Relaxed structures from a DFT study of Mg in place of Hf at the 180° domain wall on (100) in polar orthorhombic (Pca21) HfO2

They can include metastable forms and reference structures, such as a clean host or a free molecule. Learned potentials proposed many of the starting structures, and made any amorphous part.

The defect with the wall at one place (Hf63MgO128, charge -2), relaxed in r2SCAN+rVV10:
192
Lattice="5.0433 5.0175 0 -5.0433 5.0175 0 0.0001 -0.3324 41.897" pbc="T T T"
O -1.277 3.88 0.118
O 3.766 3.88 0.118
O -3.84 6.071 0.498
O 1.203 6.071 0.498
Hf -0.2 2.417 1.143
Hf -0.2 7.435 1.143
Hf -2.684 4.738 1.478
Hf 2.359 4.738 1.478
O -1.025 5.832 2.092
O 4.018 5.832 2.092
O 1.076 3.391 2.498
O 1.076 8.408 2.498
O -1.449 3.413 2.726
O -1.449 8.43 2.726
O -3.47 5.777 3.197
O 1.573 5.777 3.197
Hf -0.207 4.787 3.771
Hf 4.836 4.787 3.771
Hf 2.325 2.423 4.105
Hf 2.325 7.441 4.105
O -0.911 1.451 4.648
O -0.911 6.468 4.648
O 1.067 3.808 5.131
O 1.067 8.826 5.131
O -1.459 3.811 5.327
O 3.584 3.812 5.327
O -3.426 6.474 5.838
O 1.617 6.474 5.838
Hf -0.2 2.462 6.398
Hf -0.2 7.479 6.398
Hf -2.715 4.79 6.734
Hf 2.328 4.79 6.734
O -0.893 5.776 7.234
O 4.15 5.776 7.234
O 1.068 3.429 7.763
O 1.068 8.446 7.763
O -1.453 3.432 7.937
O -1.453 8.45 7.937
O -3.407 5.788 8.459
O 1.636 5.788 8.459
Hf -0.199 4.808 9.021
Hf 4.844 4.807 9.021
Hf 2.326 2.47 9.362
Hf 2.326 7.487 9.362
O -0.881 1.501 9.84
O -0.881 6.519 9.84
O 1.069 3.855 10.381
O 1.069 8.873 10.381
O -1.456 3.848 10.547
O 3.587 3.848 10.547
O -3.408 6.519 11.074
O 1.636 6.519 11.074
Hf -0.195 2.498 11.645
Hf -0.195 7.516 11.646
Hf -2.712 4.827 11.987
Hf 2.33 4.827 11.988
O -0.881 0.789 12.45
O -0.879 5.804 12.448
O 1.069 3.457 12.999
O 1.07 8.474 12.999
O -1.45 3.469 13.164
O -1.451 8.486 13.161
O -3.402 5.821 13.683
O 1.643 5.822 13.685
Hf -0.196 4.838 14.273
Hf 4.848 4.84 14.269
Hf 2.328 2.501 14.612
Hf 2.334 7.521 14.613
O -0.877 1.533 15.069
O -0.878 6.554 15.059
O -3.969 3.893 15.614
O 1.075 3.892 15.61
O -1.451 3.874 15.787
O 3.593 3.879 15.775
O 1.631 1.527 16.292
O 1.632 6.548 16.291
Hf -0.189 2.534 16.913
Hf -0.187 7.554 16.89
Hf -2.712 4.863 17.247
Hf 2.337 4.864 17.231
O -0.894 0.834 17.699
O -0.882 5.844 17.666
O 1.084 3.497 18.218
O 1.069 8.511 18.235
O -1.446 3.52 18.432
O 3.602 3.501 18.395
O -3.423 5.885 18.887
O 1.612 5.88 18.878
Hf -0.186 4.912 19.512
Hf 4.858 4.863 19.543
Hf 2.367 2.529 19.859
Hf 2.302 7.54 19.89
O -0.908 1.564 20.342
O -0.962 6.534 20.309
O -3.943 3.932 20.843
O 1.067 3.9 20.828
O 3.58 3.968 21.006
O -1.44 3.922 21.083
O 1.563 6.476 21.449
O 1.493 1.488 21.465
Hf -0.145 2.592 22.084
Mg -0.091 7.554 22.054
Hf -2.715 4.917 22.441
Hf 2.371 4.896 22.395
O -1.315 1.297 23.082
O -1.338 6.317 23.085
O 1.24 3.454 23.431
O 1.255 8.482 23.498
O -1.24 3.746 23.686
O 3.737 3.831 23.744
O -3.763 5.946 24.065
O 1.349 5.892 24.097
Hf -2.3 7.292 24.609
Hf -2.357 2.291 24.658
Hf 0.146 4.608 24.998
Hf 0.142 9.595 24.982
O -1.505 5.707 25.688
O 3.559 5.744 25.71
O 1.435 3.274 26.063
O 1.44 8.274 26.1
O -1.087 3.291 26.302
O -1.079 8.293 26.305
O -4.101 5.642 26.795
O 0.926 5.648 26.797
Hf -2.33 4.67 27.283
Hf 2.713 4.666 27.263
Hf 0.182 2.294 27.599
Hf 0.187 7.323 27.625
O -1.616 6.333 28.25
O 3.419 6.331 28.252
O -3.603 3.681 28.724
O 1.439 3.675 28.707
O -1.079 3.693 28.906
O -1.08 8.714 28.907
O 0.886 1.339 29.435
O 0.889 6.356 29.442
Hf -2.335 2.33 29.908
Hf -2.342 7.35 29.904
Hf -4.86 4.659 30.243
Hf 0.183 4.656 30.238
O -1.635 5.663 30.835
O 3.411 5.663 30.84
O 1.443 3.315 31.343
O 1.443 8.331 31.349
O -1.08 3.303 31.522
O -1.082 8.32 31.523
O 0.878 0.645 32.057
O 0.875 5.66 32.058
Hf -2.336 4.691 32.53
Hf 2.706 4.69 32.531
Hf 0.189 2.351 32.871
Hf 0.189 7.368 32.87
O -1.641 1.367 33.448
O -1.642 6.385 33.447
O -3.601 3.724 33.962
O 1.442 3.722 33.961
O -1.078 3.73 34.139
O 3.965 3.73 34.14
O 0.884 1.381 34.667
O 0.885 6.398 34.667
Hf -2.338 2.368 35.158
Hf -2.338 7.384 35.158
Hf -4.853 4.696 35.494
Hf 0.191 4.696 35.494
O -1.624 5.704 36.066
O 3.419 5.704 36.067
O -3.593 3.349 36.574
O 1.45 3.349 36.573
O -1.076 3.35 36.771
O -1.076 8.367 36.771
O 0.902 0.69 37.255
O 0.902 5.708 37.255
Hf -2.334 4.736 37.788
Hf 2.709 4.736 37.788
Hf 0.199 2.372 38.122
Hf 0.199 7.39 38.122
O -1.581 1.381 38.707
O -1.581 6.398 38.707
O -3.603 3.745 39.175
O 1.44 3.745 39.175
O -1.085 3.768 39.403
O 3.958 3.768 39.403
O 1.016 1.327 39.812
O 1.016 6.344 39.812
Hf -2.367 2.419 40.415
Hf 2.676 2.419 40.415
Hf -4.852 4.74 40.749
Hf 0.192 4.741 40.749
O -1.212 1.087 41.406
O -1.212 6.104 41.406
O 1.268 3.279 41.783
O 1.268 8.296 41.783

The defect with the wall at one place (Hf63MgO128, charge -2), relaxed in r2SCAN+rVV10:
192
Lattice="5.0433 5.0175 0 -5.0433 5.0175 0 0.0001 -0.3324 41.897" pbc="T T T"
O -1.28 3.874 0.117
O 3.763 3.874 0.117
O -3.841 6.059 0.508
O 1.202 6.059 0.508
Hf -0.218 2.389 1.141
Hf -0.218 7.407 1.141
Hf -2.698 4.702 1.481
Hf 2.345 4.702 1.481
O -1.03 5.79 2.091
O 4.013 5.79 2.092
O 1.069 3.334 2.498
O 1.069 8.352 2.498
O -1.462 3.362 2.722
O -1.462 8.379 2.722
O -3.48 5.711 3.203
O 1.564 5.711 3.203
Hf -0.211 4.713 3.77
Hf -0.211 9.73 3.77
Hf 2.323 2.352 4.104
Hf 2.323 7.369 4.104
O -0.919 1.369 4.646
O -0.919 6.387 4.646
O 1.06 3.719 5.131
O 1.06 8.736 5.131
O -1.46 3.721 5.325
O 3.583 3.721 5.325
O -3.424 6.377 5.837
O 1.619 6.377 5.837
Hf -0.206 2.352 6.397
Hf -0.206 7.369 6.397
Hf -2.72 4.685 6.731
Hf 2.323 4.685 6.731
O -0.89 5.658 7.232
O 4.153 5.658 7.232
O 1.069 3.304 7.76
O 1.069 8.322 7.76
O -1.457 3.308 7.933
O -1.457 8.325 7.932
O -3.412 5.657 8.458
O 1.631 5.656 8.458
Hf -0.195 4.66 9.018
Hf -0.195 9.678 9.018
Hf 2.331 2.329 9.36
Hf 2.331 7.347 9.36
O -0.88 1.35 9.836
O -0.881 6.368 9.836
O 1.07 3.696 10.381
O 1.07 8.714 10.38
O -1.449 3.688 10.544
O 3.594 3.689 10.543
O -3.397 6.352 11.072
O 1.647 6.352 11.072
Hf -0.193 2.316 11.642
Hf -0.193 7.333 11.643
Hf -2.709 4.65 11.984
Hf 2.334 4.651 11.985
O -0.867 5.615 12.445
O 4.174 5.617 12.446
O 1.077 3.262 12.996
O 1.079 8.279 12.995
O -1.447 3.273 13.158
O -1.448 8.29 13.154
O -3.396 5.619 13.684
O 1.648 5.618 13.687
Hf -0.184 4.617 14.27
Hf -0.183 9.638 14.267
Hf 2.34 2.291 14.609
Hf 2.347 7.308 14.613
O -0.86 1.316 15.06
O -0.866 6.333 15.053
O 1.083 3.663 15.613
O 1.084 8.68 15.612
O -1.436 3.646 15.78
O 3.606 3.652 15.767
O -3.385 6.312 16.295
O 1.66 6.311 16.296
Hf -0.177 2.279 16.906
Hf -0.178 7.298 16.881
Hf -2.695 4.62 17.242
Hf 2.348 4.612 17.234
O -0.848 5.576 17.663
O 4.181 5.579 17.68
O 1.099 3.226 18.225
O 1.088 8.242 18.225
O -1.435 3.247 18.409
O -1.43 8.239 18.374
O -3.375 5.596 18.91
O 1.643 5.59 18.908
Hf -0.171 4.603 19.512
Hf -0.166 9.573 19.527
Hf 2.403 2.249 19.872
Hf 2.341 7.267 19.867
O -0.819 1.295 20.277
O -0.882 6.263 20.308
O 1.124 8.658 20.833
O 1.08 3.609 20.853
O 3.597 3.675 20.974
O -1.424 3.609 21.055
O 1.764 6.241 21.517
O -3.422 6.262 21.535
Hf -0.183 2.217 22.071
Mg -0.062 7.154 22.065
Hf -2.724 4.574 22.437
Hf 2.374 4.551 22.401
O -0.981 5.58 23.028
O 4.144 5.575 22.976
O 1.052 3.203 23.45
O 1.061 8.221 23.488
O -1.449 3.156 23.674
O -1.508 8.286 23.753
O -3.541 5.632 24.115
O 1.523 5.606 24.103
Hf -0.185 4.586 24.611
Hf -0.164 9.538 24.662
Hf 2.329 2.232 24.994
Hf 2.29 7.243 24.981
O -1.315 5.88 25.74
O 3.717 5.866 25.704
O -3.808 3.682 26.095
O 1.242 3.678 26.073
O -1.269 3.403 26.289
O -1.257 8.414 26.332
O 1.302 1.219 26.716
O 1.296 6.243 26.694
Hf -2.344 4.868 27.274
Hf 2.695 4.873 27.264
Hf 0.129 2.558 27.596
Hf 0.133 7.566 27.627
O -1.519 1.442 28.299
O -1.511 6.451 28.318
O -3.619 3.884 28.702
O 1.421 3.885 28.69
O -1.097 3.87 28.915
O 3.944 3.872 28.927
O 0.915 1.509 29.413
O 0.926 6.52 29.412
Hf -2.339 2.485 29.902
Hf 2.696 2.486 29.903
Hf 0.172 4.849 30.238
Hf -4.869 4.852 30.241
O -1.632 5.835 30.864
O 3.413 5.836 30.863
O -3.613 3.471 31.331
O 1.428 3.475 31.329
O -1.089 3.458 31.524
O -1.091 8.476 31.529
O 0.879 5.813 32.05
O 0.882 0.796 32.052
Hf -2.347 4.82 32.534
Hf 2.695 4.821 32.534
Hf 0.175 2.49 32.868
Hf 0.175 7.508 32.868
O -1.638 1.486 33.453
O -1.638 6.503 33.455
O -3.608 3.836 33.959
O 1.435 3.835 33.958
O -1.09 3.844 34.144
O 3.953 3.844 34.146
O 0.877 1.486 34.665
O 0.878 6.503 34.664
Hf -2.342 2.461 35.161
Hf 2.701 2.461 35.161
Hf -4.857 4.797 35.495
Hf 0.186 4.798 35.495
O -1.633 5.791 36.071
O 3.41 5.792 36.07
O -3.602 3.43 36.573
O 1.441 3.43 36.572
O -1.079 3.429 36.771
O -1.079 8.447 36.772
O 0.902 0.763 37.255
O 0.902 5.78 37.255
Hf -2.341 4.797 37.789
Hf 2.702 4.797 37.789
Hf 0.192 2.436 38.122
Hf 0.192 7.454 38.123
O -1.58 1.435 38.702
O -1.58 6.453 38.703
O -3.6 3.784 39.178
O 1.443 3.784 39.178
O -1.088 3.814 39.404
O 3.955 3.814 39.404
O 1.012 1.358 39.812
O 1.012 6.375 39.812
Hf -2.363 2.445 40.413
Hf 2.68 2.445 40.413
Hf -4.843 4.758 40.753
Hf 0.2 4.758 40.752
O -1.221 1.088 41.396
O -1.221 6.105 41.396
O 1.26 3.273 41.785
O 1.26 8.291 41.785

The defect with the wall at one place (Hf63MgO128, charge -2), relaxed in r2SCAN+rVV10:
192
Lattice="5.0433 5.0175 0 -5.0433 5.0175 0 0.0001 -0.3324 41.897" pbc="T T T"
O -1.286 3.882 0.119
O 3.757 3.882 0.12
O -3.847 6.076 0.496
O 1.196 6.076 0.496
Hf -0.205 2.423 1.144
Hf -0.205 7.44 1.144
Hf -2.689 4.746 1.476
Hf 2.354 4.746 1.477
O -1.029 5.838 2.093
O 4.014 5.838 2.093
O 1.073 3.398 2.497
O 1.073 8.415 2.497
O -1.451 3.42 2.726
O -1.451 8.437 2.726
O -3.473 5.785 3.196
O 1.571 5.785 3.196
Hf -0.208 4.793 3.77
Hf 4.835 4.793 3.77
Hf 2.325 2.43 4.103
Hf 2.325 7.447 4.103
O -0.91 1.458 4.647
O -0.91 6.476 4.647
O 1.069 3.816 5.129
O 1.069 8.833 5.129
O -1.457 3.819 5.325
O 3.586 3.819 5.324
O -3.424 6.481 5.837
O 1.619 6.481 5.837
Hf -0.197 2.47 6.396
Hf -0.196 7.488 6.396
Hf -2.711 4.798 6.732
Hf 2.333 4.798 6.732
O -0.887 5.784 7.232
O 4.156 5.784 7.232
O 1.074 3.438 7.76
O 1.074 8.455 7.76
O -1.447 3.441 7.933
O -1.447 8.458 7.933
O -3.4 5.798 8.457
O 1.643 5.798 8.457
Hf -0.192 4.817 9.017
Hf 4.852 4.816 9.017
Hf 2.335 2.479 9.358
Hf 2.335 7.497 9.358
O -0.87 1.512 9.836
O -0.871 6.53 9.836
O -3.964 3.865 10.378
O 1.079 3.865 10.378
O -1.446 3.858 10.542
O 3.597 3.859 10.541
O -3.396 6.529 11.072
O 1.648 6.529 11.072
Hf -0.183 2.509 11.641
Hf -0.183 7.527 11.642
Hf -2.699 4.837 11.983
Hf 2.343 4.837 11.984
O -0.865 0.797 12.444
O -0.863 5.812 12.442
O 1.083 3.467 12.996
O 1.084 8.485 12.995
O -1.436 3.478 13.156
O -1.437 8.495 13.153
O -3.382 5.832 13.682
O 1.662 5.831 13.684
Hf -0.18 4.848 14.267
Hf 4.864 4.85 14.263
Hf 2.345 2.515 14.606
Hf 2.352 7.532 14.61
O -0.85 1.551 15.058
O -0.854 6.57 15.05
O -3.951 3.905 15.609
O 1.092 3.905 15.61
O -1.434 3.89 15.774
O 3.609 3.895 15.763
O 1.661 1.545 16.296
O 1.663 6.563 16.297
Hf -0.167 2.547 16.902
Hf -0.168 7.567 16.881
Hf -2.686 4.88 17.239
Hf 2.36 4.873 17.233
O -0.852 0.831 17.676
O -0.839 5.843 17.651
O 1.107 3.503 18.225
O 1.094 8.521 18.227
O -1.424 3.523 18.4
O 3.625 3.504 18.373
O -3.355 5.88 18.912
O 1.665 5.875 18.908
Hf -0.165 4.907 19.5
Hf 4.885 4.862 19.526
Hf -2.694 2.549 19.864
Hf 2.41 2.546 19.869
O -0.803 1.609 20.273
O -0.861 6.579 20.281
O 1.096 3.938 20.848
O -3.907 3.958 20.832
O -1.419 3.935 21.031
O 3.611 3.979 20.978
O 1.635 1.585 21.549
O 1.78 6.579 21.534
Mg -0.05 7.523 22.045
Hf -0.172 2.582 22.066
Hf -2.708 4.906 22.428
Hf 2.394 4.881 22.394
O -0.855 0.905 22.942
O -0.934 5.929 22.971
O 1.057 3.563 23.454
O 1.061 8.592 23.495
O -1.446 3.538 23.658
O 3.541 3.656 23.764
O -3.428 5.944 24.164
O 1.621 5.927 24.152
Hf -0.202 5.011 24.599
Hf 4.857 4.94 24.663
Hf -2.761 2.611 24.976
Hf 2.319 2.616 24.999
O -0.963 1.594 25.615
O -0.954 6.622 25.644
O -3.987 3.973 26.102
O 1.063 3.974 26.076
O -1.467 4.003 26.29
O 3.595 3.99 26.355
O 1.491 1.56 26.742
O 1.497 6.582 26.73
Hf -0.188 2.642 27.251
Hf -0.177 7.649 27.299
Hf -2.733 4.961 27.611
Hf 2.303 4.962 27.61
O -1.325 1.314 28.335
O -1.326 6.325 28.348
O 1.225 3.508 28.693
O 1.233 8.526 28.701
O -1.272 3.785 28.917
O 3.772 3.778 28.944
O -3.746 5.959 29.327
O 1.295 5.967 29.32
Hf -2.349 2.316 29.896
Hf -2.36 7.332 29.906
Hf 0.123 4.636 30.232
Hf 0.126 9.652 30.242
O -1.52 5.749 30.927
O 3.524 5.75 30.926
O 1.411 3.303 31.308
O 1.414 8.316 31.31
O -1.106 3.317 31.536
O -1.109 8.336 31.549
O 0.919 0.664 32.025
O 0.916 5.68 32.021
Hf -2.35 4.698 32.531
Hf 2.691 4.701 32.532
Hf 0.164 2.332 32.864
Hf 0.165 7.348 32.865
O -1.633 6.362 33.483
O 3.41 6.364 33.481
O -3.624 3.71 33.941
O 1.419 3.709 33.94
O -1.1 3.722 34.148
O 3.943 3.722 34.152
O 0.881 1.366 34.656
O 0.883 6.382 34.655
Hf -2.356 2.366 35.164
Hf -2.357 7.383 35.163
Hf -4.875 4.694 35.491
Hf 0.169 4.694 35.491
O -1.631 5.709 36.079
O 3.411 5.71 36.079
O -3.615 3.352 36.567
O 1.428 3.353 36.567
O -1.097 3.35 36.777
O -1.098 8.368 36.779
O 0.892 0.695 37.251
O 0.891 5.713 37.251
Hf -2.351 4.738 37.791
Hf 2.692 4.738 37.791
Hf 0.181 2.371 38.122
Hf 0.181 7.389 38.122
O -1.592 1.378 38.714
O -1.592 6.395 38.714
O -3.62 3.742 39.172
O 1.424 3.742 39.172
O -1.101 3.768 39.407
O 3.942 3.768 39.408
O 1.004 1.325 39.81
O 1.004 6.343 39.81
Hf -2.38 2.418 40.417
Hf 2.663 2.418 40.418
Hf -4.865 4.742 40.749
Hf 0.178 4.742 40.749
O -1.223 1.089 41.41
O -1.223 6.107 41.41
O 1.258 3.284 41.782
O 1.258 8.301 41.782
